Simulation summary

Crystal & Space group & Method & Result \\
\hline
RhS2 & Pa-3 & DFT-r2SCAN & mean Bader charge (Rh) 0.48 e; mean Bader charge (S) -0.24 e \\
NbCoRhIr intermetallic & Pmmm, #47 & DFT-r2SCAN & nearest neighbours (Co–Ir) 2.68 Å; nearest neighbours (Nb–Rh) 2.68 Å \\
CsTlFeBr$_{4}$ (cesium thallium iron bromide) & P2$_{1}$/m, #11 & r2SCAN+U+rVV10 & distance to the next valence band of its spin 0.04 eV \\
NaCe$_{2}$N$_{3}$ (sodium cerium nitride) & Immm, #71 & DFT-r2SCAN & electron density of states mass 25 m_e; effective density of conduction states at 300 K 3.2e+21 per cm³; distance to the next conduction band 0.00 eV; hole mass 1.6 m_e; hole density of states mass 3.7 m_e; effective density of valence states at 300 K 1.8e+20 per cm³ \\
La$_{2}$GeSi$_{3}$ & Fmmm, #69 & DFT-r2SCAN & states at the Fermi level per eV per atom of its element (La 5d) 0.64; states at the Fermi level per eV per atom of its element (La 4f) 0.22; states at the Fermi level per eV per atom of its element (Ge 4s) 0.13; states at the Fermi level per eV per atom of its element (Ge 4p) 0.36; states at the Fermi level per eV per atom of its element (Si 3p) 0.37 \\
Na$_{2}$MnSnCl$_{6}$ (sodium manganese tin chloride) & R3, #146 & r2SCAN+U+rVV10 & mean electron effective mass 3.00 m_e \\
Ca$_{2}$PtGa$_{6}$ intermetallic & P-3m1, #164 & DFT-r2SCAN & mean Bader basin volume (Ca) 13.8 Å³; mean Bader basin volume (Pt) 26.2 Å³; mean Bader basin volume (Ga) 19.3 Å³ \\
MgTa2Ir2 & P4/mbm & DFT-r2SCAN & interband ε2 (3 eV) 17; interband ε2 (5 eV) 14 \\
Sc$_{4}$RuCu$_{3}$ intermetallic & P4/mmm, #123 & DFT-r2SCAN & theoretical band gap 0.0 eV \\
C$_{13}$H$_{13}$BrN$_{2}$O$_{5}$ & P2$_{1}$, #4 & r2SCAN + SOC & valence spin splitting 0.00 meV; conduction spin splitting 0.00 meV \\
La$_{6}$Ru$_{3}$Te (lanthanum ruthenium telluride) & P2$_{1}$/m, #11 & DFT-r2SCAN & theoretical band gap 0.0 eV \\
ThNi intermetallic & Pnma, #62 & DFT-r2SCAN & magnetisation 0.033 T; spin polarisation at Fermi level -9 % \\
Au$_{3}$Sn$_{2}$Bi$_{3}$ intermetallic & Cmcm, #63 & r2SCAN+rVV10 & interband ε2 (3 eV) 13; interband ε2 (5 eV) 5.0 \\
POCl$_{3}$ & Pnma, #62 & r2SCAN+rVV10 & electron density of states mass 2.0 m_e; effective density of conduction states at 300 K 7.3e+19 per cm³; distance to the next conduction band 0.00 eV; hole mass 4.1 m_e; hole density of states mass 5.1 m_e; effective density of valence states at 300 K 2.9e+20 per cm³ \\
AgBr$_{7}$ (silver bromide) & P-1, #2 & r2SCAN+rVV10 & formation energy -0.1 eV/atom \\
Mn5(HPO4)2(PO4)2·4H2O & C2/c & r2SCAN+U shifted to the HSE06 gap & onset of direct absorption at 1 per μm 6.11 eV; theoretical onset above band gap 1.08 eV; onset of direct absorption at 10 per μm 7.58 eV; direct absorption at 589 nm 0.00 per μm; efficiency of an ideal solar cell 0.5 μm thick by direct absorption 0.0 % \\
BaAsS$_{2}$ & C2, #5 & r2SCAN+rVV10 & electron density of states mass 0.81 m_e; effective density of conduction states at 300 K 1.8e+19 per cm³; distance to the next conduction band 1.04 eV; hole mass 1.1 m_e; hole density of states mass 1.7 m_e; effective density of valence states at 300 K 5.7e+19 per cm³ \\
BaLaAg$_{5}$Al$_{5}$ intermetallic & Pmmm, #47 & DFT-r2SCAN & bulk modulus 79 GPa \\
Tl$_{3}$Bi$_{2}$SbSe$_{6}$ & C2/m, #12 & r2SCAN+rVV10 & quadrupole coupling size (Sb) 4.84 MHz; highest NQR line (Sb) 1.34 MHz \\
Hf$_{2}$Co$_{5}$AlB$_{2}$ (hafnium cobalt aluminum boride) & P4/mbm, #127 & DFT-r2SCAN & electrons per atom (filled shells, B 2p) 2.7; band centre from the Fermi level (filled shells, B 2p) -4.55 eV \\
C$_{11}$H$_{11}$BF$_{2}$O$_{3}$S & P-1, #2 & r2SCAN+rVV10 & electron mass (at 18° from [1−10]) 2.1 m_e; electron mass (at 12° from [111]) 6.5 m_e; electron mass (at 16° from [10−1]) 14 m_e \\
ThSc$_{2}$ intermetallic & R-3m, #166 & DFT-r2SCAN & colour CIELAB (L*) 86; colour CIELAB (a*) -4; colour CIELAB (b*) 0.00; colour CIELAB (C*) 4 \\
NaSr$_{2}$AcS$_{4}$ (sodium strontium actinium sulfide) & P2/m, #10 & DFT-HSE06 & theoretical least direct gap 2.79 eV; theoretical band gap with spin-orbit coupling 2.78 eV; theoretical least direct gap with spin-orbit coupling 2.78 eV \\
LaCuZn intermetallic & P-6m2, #187 & DFT-r2SCAN & bulk modulus 61 GPa \\